Simulation summary

gas-phase dissociative ionization e⁻ + Rh(MeCp) → Rh + MeCp⁺ + 2 e⁻ | CCSD(T)//ωB97X-D3(BJ) (remark: not checked against measurements; a ground state's spin is unsure; an atom's spin-orbit lowering may be too small) | thermochemical threshold energy at 0 K: 11.33 eV
F-loss channel forming CH2F⁻ in DEA to gaseous CH2F2 | r2SCAN-D4//ωB97X-D3(BJ) (remark: not checked against measurements) | thermochemical threshold energy at 0 K: 4.94 eV
gas-phase dissociative ionization e⁻ + AlMe(hfac) → AlMe⁺ + hfac + 2 e⁻, hfac: hexafluoroacetylacetonato | ωB97M-V//ωB97X-D3(BJ) (remark: not checked against measurements) | thermochemical threshold energy at 0 K: 12.95 eV
gas-phase dissociative electron attachment e⁻ + In(OiPr)3 → In(OiPr)2⁻ + OiPr | ωB97M-V//ωB97X-D3(BJ) (remark: not checked against measurements) | thermochemical threshold energy at 0 K: 0.50 eV
the gas-phase dissociative electron attachment e⁻ + PH(iPr) → PH + iPr⁻ | PBE0-D3(BJ)//ωB97X-D3(BJ) (remark: not checked against measurements) | thermochemical threshold energy at 0 K: 3.00 eV
reaction MoOF4(g) + e⁻ → MoF4⁺(g) + O⁻(g) + e⁻ | CCSD(T)//ωB97X-D3(BJ) (remark: not checked against measurements; some of this molecule's thresholds have a large triples correction) | thermochemical threshold energy at 0 K: 14.14 eV
gas-phase ion-pair formation e⁻ + SiMe3(Me-amd) → SiMe3⁺ + Me-amd⁻ + e⁻, Me-amd: N,N'-dimethylacetamidinato | r2SCAN-D4//ωB97X-D3(BJ) (remark: not checked against measurements) | thermochemical threshold energy at 0 K: 8.46 eV
gas-phase ion-pair formation e⁻ + AuCl(CNMe) → Au(CNMe)⁺ + Cl⁻ + e⁻, CNMe: methyl isocyanide | B2GP-PLYP-D3(BJ)//ωB97X-D3(BJ) (remark: not checked against measurements) | thermochemical threshold energy at 0 K: 7.60 eV
O-loss channel forming P(OH)⁻ in DEA to gaseous PO(OH) | r2SCAN-D4//ωB97X-D3(BJ) (remark: not checked against measurements) | thermochemical threshold energy at 0 K: 6.45 eV
the gas-phase dissociative electron attachment e⁻ + ZrCl2(OtBu) → ZrCl(OtBu) + Cl⁻ | PBE0-D3(BJ)//ωB97X-D3(BJ) (remark: not checked against measurements; a ground state's spin is unsure) | thermochemical threshold energy at 0 K: 1.82 eV
gas-phase dissociative electron attachment e⁻ + GeMe2(NH2) → GeMe2 + NH2⁻ | CCSD(T)//ωB97X-D3(BJ) (remark: not checked against measurements; a structure keeps a stray imaginary mode) | thermochemical threshold energy at 0 K: 1.80 eV
the gas-phase ion-pair formation e⁻ + GaMe2(iPr) → GaMe(iPr)⁺ + CH3⁻ + e⁻ | PBE0-D3(BJ)//ωB97X-D3(BJ) (remark: not checked against measurements) | thermochemical threshold energy at 0 K: 8.92 eV
gas-phase dissociative ionization e⁻ + iPr → CMe2 + H⁺ + 2 e⁻, parent molecule: isopropyl radical | PBE0-D3(BJ)//ωB97X-D3(BJ) (remark: not checked against measurements; a ground state's spin is unsure) | thermochemical threshold energy at 0 K: 18.16 eV
gas-phase electron-impact dissociative ionization e + TaCl(NH2) → TaCl⁺ + NH2 + 2e | r2SCAN-D4//ωB97X-D3(BJ) (remark: not checked against measurements; a ground state's spin is unsure) | thermochemical threshold energy at 0 K: 11.96 eV
gas-phase electron-impact dissociative ionization e + GeH(OH) → GeH⁺ + OH + 2e | r2SCAN-D4//ωB97X-D3(BJ) (remark: not checked against measurements) | thermochemical threshold energy at 0 K: 12.21 eV
the gas-phase dissociative ionization e⁻ + OsOF → OsO + F⁺ + 2 e⁻ | r2SCAN-D4//ωB97X-D3(BJ) (remark: not checked against measurements; a ground state's spin is unsure; lacks the spin-orbit correction) | thermochemical threshold energy at 0 K: 22.93 eV
gas-phase dissociative electron attachment e⁻ + Mo(CO)4(NMe3) → Mo(CO)3(NMe3)⁻ + CO | ωB97M-V//ωB97X-D3(BJ) (remark: not checked against measurements) | thermochemical threshold energy at 0 K: 0.92 eV
gas-phase electron-impact dissociative ionization AsN + e⁻ → As⁺ + N + 2e⁻, parent molecule: arsenic mononitride | ωB97M-V//ωB97X-D3(BJ) (remark: an atom's spin-orbit lowering may be too small) | thermochemical threshold energy at 0 K: 14.27 eV
H-loss channel forming GeH2Br⁻ in DEA to gaseous GeH3Br | r2SCAN-D4//ωB97X-D3(BJ) (remark: not checked against measurements) | thermochemical threshold energy at 0 K: 1.03 eV
gas-phase dissociative ionization e⁻ + 1-C4H8 → CH2CHCH2CH2 + H⁺ + 2 e⁻, parent molecule: 1-butene | B2GP-PLYP-D3(BJ)//ωB97X-D3(BJ) (remark: this method's mean absolute error is over its lab check's limit) | thermochemical threshold energy at 0 K: 17.78 eV
gas-phase electron-impact dissociative ionization B(CF3)3 + e⁻ → B(CF3)2⁺ (rearranged) + CF3 + 2e⁻ | B2GP-PLYP-D3(BJ)//ωB97X-D3(BJ) (remark: not checked against measurements) | thermochemical threshold energy at 0 K: 9.83 eV
the gas-phase ion-pair formation e⁻ + ZnCl(dmae) → Zn(dmae)⁺ + Cl⁻ + e⁻, dmae: 2-dimethylaminoethoxo | PBE0-D3(BJ)//ωB97X-D3(BJ) (remark: not checked against measurements) | thermochemical threshold energy at 0 K: 7.73 eV
dissociative ionization of gaseous SiF2Br into SiFBr + F⁺ + 2 e⁻ by electron impact | CCSD(T)//ωB97X-D3(BJ) (remark: not checked against measurements) | thermochemical threshold energy at 0 K: 21.92 eV
gas-phase dissociative ionization e⁻ + Ti(iPr)(OMe)3 → Ti(OMe)3⁺ + iPr + 2 e⁻ | PBE0-D3(BJ)//ωB97X-D3(BJ) (remark: not checked against measurements) | thermochemical threshold energy at 0 K: 8.63 eV
the gas-phase dissociative electron attachment e⁻ + Al(OMe)2 → Al(OMe) + OCH3⁻ | B2GP-PLYP-D3(BJ)//ωB97X-D3(BJ) (remark: not checked against measurements) | thermochemical threshold energy at 0 K: 1.27 eV
gas-phase dissociative ionization e⁻ + SiH3Me → SiH3⁺ + CH3 + 2 e⁻ | PBE0-D3(BJ)//ωB97X-D3(BJ) (remark: not checked against measurements) | thermochemical threshold energy at 0 K: 11.85 eV
the gas-phase dissociative electron attachment e⁻ + Si(O)Me2 → Si(O)Me + CH3⁻ | r2SCAN-D4//ωB97X-D3(BJ) (remark: not checked against measurements) | thermochemical threshold energy at 0 K: 3.47 eV
the gas-phase dissociative electron attachment e⁻ + SiMe3(NHSiMe3) → SiMe3⁻ + NHSiMe3 | PBE0-D3(BJ)//ωB97X-D3(BJ) (remark: not checked against measurements) | thermochemical threshold energy at 0 K: 4.04 eV
the gas-phase dissociative ionization e⁻ + SnHCl3 → SnHCl2⁺ + Cl + 2 e⁻ | CCSD(T)//ωB97X-D3(BJ) (remark: not checked against measurements) | thermochemical threshold energy at 0 K: 11.97 eV
gas-phase dissociative ionization e⁻ + Ru(CO)(CNMe) → Ru(CO) + CNMe⁺ + 2 e⁻, CNMe: methyl isocyanide | B2GP-PLYP-D3(BJ)//ωB97X-D3(BJ) (remark: not checked against measurements; a ground state's spin is unsure) | thermochemical threshold energy at 0 K: 13.43 eV
gas-phase dissociative ionization e⁻ + HfMe4 → HfMe3 + CH3⁺ + 2 e⁻ | r2SCAN-D4//ωB97X-D3(BJ) (remark: not checked against measurements) | thermochemical threshold energy at 0 K: 13.46 eV
dissociative electron capture by gaseous BOF2 to give BOF + F⁻ | ωB97M-V//ωB97X-D3(BJ) (remark: not checked against measurements) | thermochemical threshold energy at 0 K: -0.19 eV